Calculated properties

We ran r²SCAN on Au3InGaSn in P21/m and found that its states at Fermi level with spin-orbit coupling is 0.30 per eV per atom.
We ran r²SCAN on Ir₂MnAl in P4/mmm, no. 123 and found that its states at Fermi level with spin-orbit coupling is 0.42 per eV per atom and its cohesive energy with spin-orbit coupling is 5.62 eV/atom.